DFT results

Formula & Space group & Theory & Modulus of rigidity (Hill average) [GPa] & E_VRH [GPa] & Isotropic Poisson ratio (VRH) & Longitudinal sound velocity vl (polycrystalline) [km s⁻¹] & vt (polycrystal) [km s⁻¹] & θD from elastic constants [K] \\
\hline
In2SSe2 & Cm, no. 8 & PET-OMAD-S (machine-learned potential) & 12.99 & 32.79 & 0.262 & 2.826 & 1.605 & 175.7 \\